First-principles data

r²SCAN + Landauer transport run on Mg at the Σ11 [1-10] symmetric tilt grain boundary with (332) boundary plane in fcc Al, substitutional at Al site, 2.67 solute atoms/nm² (remark: this method missed its lab check on pure metals' clean boundaries; may not be converged) finished: specific resistance added to the clean boundary's = 0.002 fΩ m², specific resistance = 0.369 fΩ m², mean electron reflection probability = 33.9 %, Landauer conductance per area = 0.9187 ×10¹⁵ S/m²
r²SCAN+rVV10 run on Li on free-standing pristine 1L 1H-WSe2 under +6% biaxial strain (tensile), transition state for permeation through the layer finished: deformation energy of the sheet = 1.73 eV
HSE run on zinc-blende indium phosphide [No. 216], Pd on the In site, net magnetization 3 μB (q = 0), 2 μB (q = -1) (remark: the spin is unsure; such energies were too low in their lab check) finished: vertical emission energy if radiative (electron capture at charge 0) = 0.50 eV, vertical photoionization energy (electron release from charge -1) = 0.84 eV, vertical emission energy if radiative (hole capture at charge -1) = 0.51 eV, vertical photoionization energy (hole release from charge 0) = 0.85 eV
r²SCAN run on 4H-silicon carbide, Mg on the Si site adjacent to the F interstitial, Si_k site, net magnetic moment 1 μB when the charge is 0 and 0 μB when it is -1 finished: mass-weighted displacement ΔQ between the charge states (0/-1) = 3.12 amu^½ Å, largest displacement of an atom between the charge states (0/-1) = 0.66 Å